Computed values

indium gallium zinc oxide (R3m), (0001) plane strained biaxially by +1% by PBEsol -> electron band mass 0.18 m₀ [expt.: unstrained InGaZnO4 (amorphous): electron mass 0.34 m_e]
GeSiW (I4mm), (100) plane strained biaxially by +0.75% by PBE -> D(E) averaged from about 0.2 eV below to about 0.2 eV above E$_{F}$ 0.179 states/eV per atom, avg. Fermi velocity v$_{F}$ 4.781 10⁵ m/s
hafnium titanate (Pmc2$_{1}$), (100) plane strained biaxially by -0.75% by r²SCAN -> static k value 16.9 [expt.: unstrained HfTiO4 (Pbcn): static permittivity 33.3 (ceramic, quenched (high) form)]
AgBi$_{2}$CuNi$_{4}$ (Pm) by PET-OMat-S (machine-learned potential) (remark: doubtful: it relaxed to a cell whose proportions differ from the given one's by over 8%) -> formation energy per atom 0.18 eV per atom
NaCl-type cadmium(II) sulfide by GW (G0W0 from PBE) -> calculated band gap 1.29 eV [expt.: CdS (β): band gap 2.5 eV (single crystal)]
NbTe$_{4}$W, 2D sheet, in-plane strain: +1%, biaxial by CHGNet 0.3.0 (machine-learned potential) -> E$_{strain}$ 0.652 meV atom⁻¹, average in-plane stress σ$_{2D}$ (+ tensile, − compressive) 0.189 N/m
germanium(II) selenide, 2D sheet by PET-OMAD-S (machine-learned potential) (remark: without LO-TO splitting) -> maximum zone-center phonon frequency (no LO-TO splitting) 246 cm⁻¹
Cu$_{2}$LiP$_{2}$ (I4/mmm), under uniaxial strain of +2.4% in the [001] direction by LAK -> calculated band gap 0.00 eV
AlGa$_{2}$N$_{5}$Sc$_{2}$ (R3m) by PET-OMat-S (machine-learned potential) -> incompressibility 200 GPa
N$_{4}$Ti$_{3}$Zr (R$\bar{3}$m), under biaxial strain of +3% in the (0001) plane, other dimensions fixed by LDA -> D(E) averaged from about 0.2 eV below to about 0.2 eV above E$_{F}$ 0.443 states/eV per atom
μ-Co$_{6}$Nb$_{7}$, (0001) plane strained biaxially by +1.5% by PET-MAD-S 1.6 (machine-learned potential) -> volume 14.5 A^3/atom
nickel monogermanide (P6$_{3}$/mmc) by SCAN -> D(E) averaged from about 0.2 eV below to about 0.2 eV above E$_{F}$ 0.471 states/eV per atom, avg. Fermi velocity v$_{F}$ 7.064 10⁵ m/s